DFT results

* Al2CuPd (Fm-3m, #225): r2SCANh calculated band-gap energy 0.00 eV
* IrLi2Pt (P-6m2, #187): r2SCAN+rVV10, from the Fermi surface average plasma frequency ωp 6.95 eV
* BaZnO2 (P3121): PBE, averaged at 300 K avg. mh* 5.46 mₑ
* K2SnO3 (Cmc21): r²SCAN E_nonpolar − E_polar 5.1 meV atom⁻¹, polarisation reversal barrier 5.1 meV atom⁻¹
* NaNb3Au2 (P4/mmm): GGA-PBEsol phonon-limited resistivity along the most conductive direction at 300 K 27.12 micro-ohm cm, resistivity anisotropy ρ_max/ρ_min 2.08, phonon contribution to the electrical resistivity at 77 K (Ziman formula) 6.02 micro-ohm cm, phonon-limited TCR at 300 K 0.353 % per K, Drude scattering time τ at 300 K 7.8 fs, plasma frequency (PBEsol) 4.36 eV
* FH2NSn (P2_1/m, #11): HSE06+D3 enthalpy of formation -0.89 eV atom⁻¹
* Br2CsGeI (Amm2, #38): HSE calculated band-gap energy 1.12 eV
* BaCN2 (Immm, #71): r2SCAN+rVV10 D_calc 3.93 g/cc, energy relative to competing phases 33 meV atom⁻¹, atomisation energy per atom 5.84 eV atom⁻¹; vs measured: BaCN2 (orthorhombic, Pn21a or Pnma): density = 3.11 g/cm³ (single crystal, X-ray density, X-ray diffraction)